Computed values

We ran DFT-r2SCAN on rhombohedral BaY₃(BO₃)₄ (space group R32, rhombohedral) and found that its mean force-constant self-term for Ba is 89 N/m, its mean force-constant self-term for Y is 170 N/m, its mean force-constant self-term for B is 563 N/m and its mean force-constant self-term for O is 283 N/m.